{"formula": "third transition state in the aqueous cleavage of the Si-Si bond of Si(OSiH3)(SiH3)2-SiH3 (a cluster model of silicon under its native oxide) by water", "case": "3 further explicit waters, in pure water, associative path; at this point: 3 H transfers", "xc": "B3LYP-D4/C-PCM", "length of the Si–Si bond to the leaving group [angstrom]": 3.995, "abs(ν_imag) [1/cm]": 887}
{"formula": "second transition state in the aqueous cleavage of the Si-Si bond of Si(SiH3)(OH)2-SiH3 (a cluster model of silicon) by water (helped by ethylenediamine)", "case": "3 further explicit waters, etchant at 1 mol/L, associative path; at this point: Si-Si breaks", "xc": "B3LYP-D4/C-PCM", "length of the Si–Si bond to the leaving group [angstrom]": 2.944, "abs(ν_imag) [1/cm]": 109}